Simulation summary

We ran hybrid DFT (HSE06) on Be substituting for Al paired with a N monovacancy (Be_Al–V_N) in AlN (total magnetic moment 0 μB for q = +2 and 1 μB for q = +1) (remark: such barriers missed their lab check, and real ones can be far lower) and found that its classical capture barrier from the configuration-coordinate curves (electron capture at charge +2) is 2.43 eV, its Marcus capture barrier (electron capture at charge +2) is 1.40 eV, its classical capture barrier from the configuration-coordinate curves (hole capture at charge +1) is 0.03 eV and its Marcus capture barrier (hole capture at charge +1) is 0.02 eV.
We ran hybrid DFT (HSE06) on P substituting for S (P_S) in zinc-blende ZnS (F-43m, no. 216) (total magnetic moment 0 μB for q = +3 and 1 μB for q = +2) (remark: it has rearranged away from the named sites; one charge is never the lowest (negative U); one vibration describes it poorly; from an extrapolated curve; such barriers missed their lab check, and real ones can be far lower) and found that its classical capture barrier from the configuration-coordinate curves (electron capture at charge +3) is 0.53 eV, its Marcus capture barrier (electron capture at charge +3) is 0.35 eV and its Marcus capture barrier (hole capture at charge +2) is 0.38 eV.
When Si substituting for As paired with an As monovacancy (Si_As–V_As) in GaAs (μ_tot(q = -1) = 1 μB, μ_tot(q = -2) = 0 μB, q = -1 in a metastable atomic configuration) is calculated with DFT (r2SCAN) (remark: one charge is never the lowest (negative U); the pair isn't bound at some charges; one vibration describes it poorly; the carrier changes its orbital on the way; such barriers missed their lab check, and real ones can be far lower), the classical capture barrier from the configuration-coordinate curves (electron capture at charge -1) is 0.22 eV, the Marcus capture barrier (electron capture at charge -1) is 0.06 eV and the Marcus capture barrier (hole capture at charge -2) is 0.05 eV.
We ran hybrid DFT (HSE06) on an interstitial Ni atom (Ni_i) in sapphire (Al2O3) (total magnetic moment 0 μB for q = 0 and 1 μB for q = -1) (remark: one charge is never the lowest (negative U); from an extrapolated curve; such barriers missed their lab check, and real ones can be far lower) and found that its classical capture barrier from the configuration-coordinate curves (electron capture at charge 0) is 0.35 eV and its Marcus capture barrier (electron capture at charge 0) is 0.34 eV.
When a C monovacancy (V_C) in 3C-SiC (F-43m, no. 216) (total magnetic moment 1 μB for q = +1 and 0 μB for q = 0) is calculated with DFT (r2SCAN) (remark: from an extrapolated curve; such barriers missed their lab check, and real ones can be far lower), the classical capture barrier from the configuration-coordinate curves (hole capture at charge 0) is 0.35 eV.
We ran HISS on Na substituting for Zn paired with an O monovacancy (Na_Zn–V_O) in ZnO (total magnetic moment 0 μB for q = +1 and 1 μB for q = 0) (remark: one charge is never the lowest (negative U); from an extrapolated curve; such barriers missed their lab check, and real ones can be far lower) and found that its classical capture barrier from the configuration-coordinate curves (electron capture at charge +1) is 0.12 eV, its Marcus capture barrier (electron capture at charge +1) is 0.13 eV and its Marcus capture barrier (hole capture at charge 0) is 0.60 eV.
When Ti on Hf's site in HfZrO4 (Pc) (net spin 0 μB at charge 0 and 1 μB at charge -1) is calculated with HISS (remark: the host also self-traps holes; such barriers missed their lab check, and real ones can be far lower), the classical capture barrier from the configuration-coordinate curves (hole capture at charge -1) is 2.14 eV and the Marcus capture barrier (hole capture at charge -1) is 1.44 eV.
We ran HISS on Cd substituting for Sn (Cd_Sn) in rutile SnO2 (P42/mnm, no. 136) (total magnetic moment 1 μB for q = -1 and 0 μB for q = -2) (remark: the carrier changes its orbital on the way; from an extrapolated curve; such barriers missed their lab check, and real ones can be far lower) and found that its classical capture barrier from the configuration-coordinate curves (hole capture at charge -2) is 0.06 eV.